{"formula": "Pb₇SnTe₈", "sg": "Fm3̄m", "case": "mobile electrons", "xc": "HSE06 + SOC", "Seebeck coefficient (1e+18 cm⁻³ doping, 900 K) [μV K⁻¹]": -54, "Seebeck coefficient (1e+19 cm⁻³ doping, 900 K) [μV K⁻¹]": -116, "Seebeck coefficient (1e+20 cm⁻³ doping, 900 K) [μV K⁻¹]": -127}
{"formula": "MoN₃Y", "sg": "Ama2", "xc": "r²SCAN", "highest phonon frequency ω_max [cm-1]": 984, "highest zone-centre LO frequency [cm-1]": 984, "DOS-weighted average phonon frequency ω_av [cm-1]": 385, "Debye temperature θ_D from the average phonon frequency [K]": 739, "widest phononic band gap [cm-1]": 76, "ZPE [meV atom⁻¹]": 71.7}
{"formula": "MgMnN2", "sg": "R-3m", "xc": "r²SCAN", "magnetization M [μ_B/atom]": 0.0}
{"formula": "Ca₂MoO₆Sc", "sg": "P2₁/c", "xc": "r²SCAN+U", "Ca-projected ⟨ω_ph⟩ [cm-1]": 205, "Sc-projected ⟨ω_ph⟩ [cm-1]": 291, "Mo-projected ⟨ω_ph⟩ [cm-1]": 258, "O-projected ⟨ω_ph⟩ [cm-1]": 406}
{"formula": "Ba₂CuO₆W", "sg": "I4/mmm", "xc": "r²SCAN and HSE06", "highest LO frequency of the IR-active modes [cm-1]": 746}
{"formula": "HoIrSi₃", "sg": "I4mm", "case": "mobile electrons", "xc": "r²SCAN + SOC", "remark": "The undoped crystal's own electrons and holes change the coefficient by 10 μV/K or more up to 10²¹ per cm³ at 300 K, up to 10²¹ at 600 K and up to 10²¹ at 900 K, and the second set's often at heavier doping and lower temperature too. Those values, of which some even have their sign reversed, hang on the overlap, and on giving electrons and holes the same relaxation time. In the DFT code and without spin-orbit coupling, HSE06 gives these bands no gap", "Seebeck coefficient (1e+18 cm⁻³ doping, 300 K) [μV K⁻¹]": 2, "Seebeck coefficient (1e+19 cm⁻³ doping, 300 K) [μV K⁻¹]": 2, "Seebeck coefficient (1e+20 cm⁻³ doping, 300 K) [μV K⁻¹]": 2, "Seebeck coefficient (1e+21 cm⁻³ doping, 300 K) [μV K⁻¹]": 1}
{"formula": "BaF₂O₅TeW", "sg": "P2₁/c", "xc": "r²SCAN", "root-mean-square displacement of tellurium atoms along a at 298 K [Å]": 0.094, "root-mean-square displacement of tellurium atoms along b at 298 K [Å]": 0.100, "r.m.s. amplitude of thermal vibration of Te along the c-axis at T = 298 K [Å]": 0.082, "root-mean-square displacement of oxygen atoms along a at 298 K [Å]": 0.122, "root-mean-square displacement of oxygen atoms along b at 298 K [Å]": 0.129, "r.m.s. amplitude of thermal vibration of O along the c-axis at T = 298 K [Å]": 0.112}
{"formula": "MnNa₂Te₂", "sg": "Ibam", "xc": "r²SCAN+rVV10", "root-mean-square displacement of sodium atoms along a at 298 K [Å]": 0.182, "root-mean-square displacement of sodium atoms along b at 298 K [Å]": 0.178, "r.m.s. amplitude of thermal vibration of Na along the c-axis at T = 298 K [Å]": 0.170, "root-mean-square displacement of manganese atoms along a at 298 K [Å]": 0.131, "root-mean-square displacement of manganese atoms along b at 298 K [Å]": 0.144, "r.m.s. amplitude of thermal vibration of Mn along the c-axis at T = 298 K [Å]": 0.122}